With r2SCAN, we obtain for the InSnI₃ (110) surface [C2/m, No. 12] (8.6 Å thick film) a γ_surf of 0.1 J/m^2.